DFT results

crystal	symmetry	system	theory	V/N [Å³/atom]
tetragonal NaSr4SiS4	P-4b2	spin polarisation off	r2SCAN meta-GGA	27